* hydroxylated α-Al2O3(1-102), with 4.1 terminal OH and 4.1 bridging OH per nm², after adsorbing 0.8 HF per nm², surface unit cell of 1.22 nm²: r2SCAN+rVV10 (remark: from a provisional projection; the starting surface has a lower form) mean H-O ICOHP (added H bonded to 1 O) -8.60 eV, mean H-O bond order ICOBI (added H bonded to 1 O) 0.67
* HBr-treated bixbyite Y2O3(111) (bare before treatment, 6.2 HBr/nm² adsorbed), surface unit cell of 1.94 nm²: r2SCAN+rVV10 (remark: a rebuilt layer, which a real surface needn't reach; from a provisional projection) mean H-O ICOHP (added H bonded to 1 O) -9.08 eV, mean H-O bond order ICOBI (added H bonded to 1 O) 0.75